With vdW-DF3-opt2, we obtain for the (11-20) face of hexagonal magnesium titanium carbide (MgTi2C) (space group P63/mmc) (7.7 Å slab) a work function of 3.64 eV.
Calculations on the (001) face of monoclinic NiAu2Sn4 intermetallic (space group C2/m) (11.5 Å slab) with HSE06 yield a work function of 4.57 eV.
With PBEsol, we obtain for the (100) face of orthorhombic indium palladium antimonide (InPd4Sb3) (space group Imm2) (8.1 Å slab) a work function of 4.61 eV.
With HSE06, we obtain for the (10-10) face of rhombohedral BaAg2Al intermetallic (space group R-3m) (7.9 Å slab) a work function of 3.44 eV.
Calculations on the (11-20) face of trigonal titanium tantalum indium carbide (Ti3TaIn2C2) (space group P3m1) (6.2 Å slab) with PBEsol yield a work function of 3.65 eV.
Calculations on the (11-20) face of rhombohedral CaLa2Ir intermetallic (space group R-3m) (8.3 Å slab) with r2SCAN yield a work function of 2.82 eV.
Calculations on the (100) face of tetragonal CuGaAl intermetallic (space group P4/nmm) (10.2 Å slab) with optB88-vdW (remark: doubtful) yield a work function of 4.75 eV.
Calculations on a (001) thin film of Ru2Co3 intermetallic (t_film ≈ 13 Å, surface ∥ parent {110}_cubic, outermost Ru → Pd) with PBEsol yield a work function of 4.59 eV.
With PBEsol, we obtain for the (010) face of orthorhombic Ca6AgGa5 intermetallic (space group Cmmm) (15.3 Å slab) (remark: doubtful: the cells may differ in a second way, such as a distortion that only some of them made, so their differences needn't come from the stated change) a work function of 3.20 eV.
With BEEF-vdW, we obtain for the (110) surface of Sc3Co2Pd (space group P4/mmm) (8.9 Å film) (remark: doubtful) a work function of 4.02 eV.
Calculations on the (100) face of tetragonal lanthanum palladium telluride (LaPd6Te2) (space group I4mm) (4.1 Å slab) with HSE06 yield a work function of 4.00 eV.
Calculations on the (001) surface of TaRh2 (space group I41/amd) (12.0 Å film) with optB86b-vdW yield a work function of 4.95 eV.
With r2SCAN+SOC, we obtain for the (110) surface of ScAg8 (space group I4/mmm) (12.2 Å film) a work function of 4.06 eV.
With r2SCAN, we obtain for the (10-10) face of hexagonal Rh3Sn intermetallic (space group P63/mmc) (4.8 Å slab) a work function of 4.66 eV.
Calculations on the (100) face of orthorhombic AgCuNiSn intermetallic (space group Ama2) (8.7 Å slab) with r2SCAN yield a work function of 4.63 eV.
With HSE06, we obtain for the (11-20) face of rhombohedral vanadium tin oxide (VSnO2) (space group R-3m) (4.6 Å slab) (remark: doubtful) a work function of 4.10 eV.
With r2SCAN, we obtain for the (010) face of monoclinic PdGa3Sn intermetallic (space group P21/m) (3.9 Å slab) a work function of 4.32 eV.
Calculations on the (001) face of cubic BaPtGa intermetallic (space group P213) (6.8 Å slab) with r2SCAN+rVV10+SOC yield a work function of 2.86 eV.
With PBEsol, we obtain for the (10-10) face of trigonal Fe3Co2Pt intermetallic (space group P-3m1) (7.0 Å slab) a work function of 4.32 eV.
With HSE06, we obtain for a (100) film of LaAu3Al3 (about 9 Å thick (on the ordered crystal's own axes)) a work function of 4.08 eV.
Calculations on a (001) film of La3Pt2Cu4 (about 8 Å thick ({10-11} on the underlying hexagonal axes), with Au for the outermost Cu) with HSE06 yield a work function of 3.29 eV.
With PBEsol, we obtain for the (10-10) face of hexagonal barium copper phosphide (Ba2Cu6P3) (space group P-62m) (20.0 Å slab) (remark: doubtful: the cells may differ in a second way, such as a distortion that only some of them made, so their differences needn't come from the stated change) a work function of 2.67 eV.
Calculations on a (110) film of Ru2AuAl3 (about 11 Å thick (on the ordered crystal's own axes), with In for the outermost Al) with r2SCAN yield a work function of 4.31 eV.
With MS-PBEl, we obtain for the (11-20) face of trigonal yttrium scandium selenide (YScSe2) (space group P-3m1) (9.5 Å slab) a work function of 2.64 eV.
Calculations on the (010) face of orthorhombic hafnium titanium germanide (HfTiGe4) (space group Amm2) (7.4 Å slab) with r2SCAN yield a work function of 4.61 eV.
With r2SCAN, we obtain for the (10-10) face of hexagonal LaCoZn intermetallic (space group P-62m) (12.1 Å slab) a work function of 2.84 eV.
With LDA, we obtain for the (010) face of monoclinic zirconium sulfide (Zr2S3) (space group C2/m) (10.7 Å slab) a work function of 4.34 eV.
With HSE12s, we obtain for the (100) face of orthorhombic Zr2Co2Al intermetallic (space group Immm) (4.0 Å slab) (remark: doubtful) a work function of 4.10 eV.
With r2SCAN+D3(BJ)+SOC, we obtain for the (10-10) surface of HgBi2 (space group P-3m1) (3.9 Å film) (remark: doubtful) a work function of 4.01 eV.
With PBEsol, we obtain for a (110) film of La2AlSi (about 10 Å thick (on the ordered crystal's own axes), with Ce for the outermost La) a work function of 2.90 eV.
With HISS, we obtain for the (010) surface of Mg2ZnSi (space group Amm2) (9.7 Å film) a work function of 4.18 eV.
Calculations on a (101) thin film of Pt4AgCu5 intermetallic (t_film ≈ 8 Å, surface ∥ parent {501}_tet, Ru replacing the outermost Cu) with r2SCAN (remark: doubtful) yield a work function of 4.90 eV.